Calculated properties

amorphous germanium-antimony-selenium-sulfur (30 at.% Ge, 21 at.% Sb, 26 at.% Se and 23 at.% S) by r2SCAN with HSE06's shift (remark: a learned potential made the glass) -> refractive index at a wavelength of 1550 nm 3.468
amorphous germanium-antimony-selenium (27 at.% Ge, 19 at.% Sb and 54 at.% Se) by r2SCAN with HSE06's shift (remark: a learned potential made the glass) -> refractive index at a wavelength of 1550 nm 3.403
amorphous germanium-silicon-arsenic-tellurium (17 at.% Ge, 10 at.% Si, 19 at.% As and 54 at.% Te) by r2SCAN with HSE06's shift (remark: a learned potential made the glass) -> refractive index at a wavelength of 1550 nm 3.889
amorphous germanium-arsenic-selenium (40 at.% Ge, 6 at.% As and 54 at.% Se) by r2SCAN with HSE06's shift (remark: a learned potential made the glass) -> refractive index at a wavelength of 1550 nm 3.064
amorphous Ge40S54Te6 by r2SCAN with HSE06's shift (remark: a learned potential made the glass) -> refractive index at a wavelength of 1550 nm 2.572
amorphous germanium-selenium-sulfur (19 at.% Ge, 18 at.% Se and 63 at.% S) by r2SCAN with HSE06's shift (remark: a learned potential made the glass) -> refractive index at a wavelength of 1550 nm 2.180
amorphous germanium-arsenic-antimony-tellurium (22 at.% Ge, 24 at.% As, 22 at.% Sb and 32 at.% Te) by r2SCAN with HSE06's shift (remark: a learned potential made the glass) -> refractive index at a wavelength of 1550 nm 4.960
amorphous germanium-tellurium-selenium (22 at.% Ge, 64 at.% Te and 14 at.% Se) by r2SCAN with HSE06's shift (remark: a learned potential made the glass) -> refractive index at a wavelength of 1550 nm 4.113
amorphous arsenic-tellurium-selenium (28 at.% As, 65 at.% Te and 7 at.% Se) by r2SCAN with HSE06's shift (remark: a learned potential made the glass) -> refractive index at a wavelength of 1550 nm 4.405
amorphous Ge43Te38Se19 by r2SCAN with HSE06's shift (remark: a learned potential made the glass) -> refractive index at a wavelength of 1550 nm 4.071
amorphous germanium-tellurium-selenium (33 at.% Ge, 32 at.% Te and 35 at.% Se) by r2SCAN with HSE06's shift (remark: a learned potential made the glass) -> refractive index at a wavelength of 1550 nm 3.204
amorphous Si29As25Se46 by r2SCAN with HSE06's shift (remark: a learned potential made the glass) -> refractive index at a wavelength of 1550 nm 2.511
amorphous arsenic-antimony-selenium-sulfur (11 at.% As, 50 at.% Sb, 23 at.% Se and 16 at.% S) by r2SCAN with HSE06's shift (remark: a learned potential made the glass) -> refractive index at a wavelength of 1550 nm 4.296
amorphous germanium-tellurium-selenium (45 at.% Ge, 13 at.% Te and 42 at.% Se) by r2SCAN with HSE06's shift (remark: a learned potential made the glass) -> refractive index at a wavelength of 1550 nm 3.421
amorphous silver-arsenic-sulfur (11 at.% Ag, 31 at.% As and 58 at.% S) by r2SCAN with HSE06's shift (remark: a learned potential made the glass) -> refractive index at a wavelength of 1550 nm 2.653
amorphous germanium-antimony-selenium (22 at.% Ge, 12 at.% Sb and 66 at.% Se) by r2SCAN with HSE06's shift (remark: a learned potential made the glass) -> refractive index at a wavelength of 1550 nm 2.620
amorphous silver-germanium-tellurium (25 at.% Ag, 9 at.% Ge and 66 at.% Te) by r2SCAN with HSE06's shift (remark: a learned potential made the glass) -> refractive index at a wavelength of 1550 nm 5.129
amorphous germanium-antimony-selenium (31 at.% Ge, 37 at.% Sb and 32 at.% Se) by r2SCAN with HSE06's shift (remark: a learned potential made the glass) -> refractive index at a wavelength of 1550 nm 4.798
amorphous As17Se83 by r2SCAN with HSE06's shift (remark: a learned potential made the glass) -> refractive index at a wavelength of 1550 nm 2.697
amorphous tin-germanium-tellurium-selenium (12 at.% Sn, 32 at.% Ge, 41 at.% Te and 15 at.% Se) by r2SCAN with HSE06's shift (remark: a learned potential made the glass) -> refractive index at a wavelength of 1550 nm 4.405
amorphous As10Se90 by r2SCAN with HSE06's shift (remark: a learned potential made the glass) -> refractive index at a wavelength of 1550 nm 2.677
amorphous gallium-germanium-selenium (20 at.% Ga, 16 at.% Ge and 64 at.% Se) by r2SCAN with HSE06's shift (remark: a learned potential made the glass) -> refractive index at a wavelength of 1550 nm 2.495
amorphous germanium-tellurium-selenium-sulfur (45 at.% Ge, 8 at.% Te, 28 at.% Se and 19 at.% S) by r2SCAN with HSE06's shift (remark: a learned potential made the glass) -> refractive index at a wavelength of 1550 nm 3.159
amorphous Sb28Ge23P14Te35 by r2SCAN with HSE06's shift (remark: a learned potential made the glass) -> refractive index at a wavelength of 1550 nm 5.197